DFT results

| Crystal | System | Method | Remark | Gibbs free energy of reaction at 25 °C with each gas at 1 bar [eV] | Gibbs free energy of reaction at 400 °C with each gas at 1 bar [eV] | Gibbs free energy of reaction at 900 °C with each gas at 1 bar [eV] |
|---|---|---|---|---|---|---|
| glassy Hf2Si2O5N2 | reaction Hf-N + NH3 → Hf-NH2 + H-N of one molecule with one Hf-N bond, for a single site chosen for its low-energy transition state, bond length 2.06 Å, the Hf under attack bound to 3 O and 2 N and the departing N to 4 Hf, Hf–N–Hf angles to the bond 94°, 103° and 136° | r2SCAN+rVV10 | this method missed its lab check on reaction energies; a learned potential made the glass; other bonds change too; the search is unsure in glasses with a metal; the attacked bond doesn't fully break | -0.19 | 0.44 | 1.23 |